Computed values

[GGA-PBEsol] Zr2TiO (C2/c): longitudinal speed of sound in a polycrystal = 5.448 km/s, transverse speed of sound in a polycrystal = 2.290 km/s, elastic Debye temperature = 305.5 K
[GGA-PBEsol] orthorhombic C8La3Y (Immm, no. 71): longitudinal speed of sound in a polycrystal = 5.411 km/s, transverse speed of sound in a polycrystal = 2.633 km/s, elastic Debye temperature = 351.3 K
[PET-OMAD-S (machine-learned potential)] cubic AgPd4Sr (F-43m, no. 216): longitudinal speed of sound in a polycrystal = 4.197 km/s, transverse speed of sound in a polycrystal = 2.070 km/s, elastic Debye temperature = 264.8 K
[DFT-LDA] cubic LiNbOsSi (F-43m, no. 216): longitudinal speed of sound in a polycrystal = 5.959 km/s, transverse speed of sound in a polycrystal = 3.211 km/s, elastic Debye temperature = 450.0 K
[GGA-PBEsol] monoclinic ordered Ba0.5Sr0.5Pb2Te3 (C2/m, no. 12): longitudinal speed of sound in a polycrystal = 3.079 km/s, transverse speed of sound in a polycrystal = 1.696 km/s, elastic Debye temperature = 171.4 K
[r2SCAN meta-GGA] MgCdGe2P4 (I-4): longitudinal speed of sound in a polycrystal = 5.705 km/s, transverse speed of sound in a polycrystal = 3.144 km/s, elastic Debye temperature = 371.1 K
[SevenNet-0 (machine-learned potential)] cubic Au4BiCa4Sb3 (P-43m, no. 215): longitudinal speed of sound in a polycrystal = 3.026 km/s, transverse speed of sound in a polycrystal = 1.353 km/s, elastic Debye temperature = 151.3 K
[GGA-PBEsol] Sc3SeS2 (Cmcm): longitudinal speed of sound in a polycrystal = 6.577 km/s, transverse speed of sound in a polycrystal = 3.800 km/s, elastic Debye temperature = 477.6 K
[r2SCAN meta-GGA] monoclinic AlMo2Nb2W (Cm, no. 8): longitudinal speed of sound in a polycrystal = 5.541 km/s, transverse speed of sound in a polycrystal = 2.644 km/s, elastic Debye temperature = 349.3 K
[GGA-PBEsol] orthorhombic ordered WSi0.5Ge1.5 (Amm2, no. 38): longitudinal speed of sound in a polycrystal = 5.948 km/s, transverse speed of sound in a polycrystal = 3.691 km/s, elastic Debye temperature = 496.6 K
[PET-OMAD-S (machine-learned potential)] cubic Ta2TiW (F-43m, no. 216): longitudinal speed of sound in a polycrystal = 3.808 km/s, transverse speed of sound in a polycrystal = 1.368 km/s, elastic Debye temperature = 181.2 K
[MACE-MPA-0 (machine-learned potential)] cubic ordered CsSr0.5Ca0.5Br3 (Fm-3m, no. 225): longitudinal speed of sound in a polycrystal = 2.950 km/s, transverse speed of sound in a polycrystal = 1.596 km/s, elastic Debye temperature = 154.0 K